Within LDA, HOSeY (space group P21/m) (remark: doubtful: it includes the strain energy of another functional's geometry) is found to have a formation energy per atom of -2.18 eV/atom.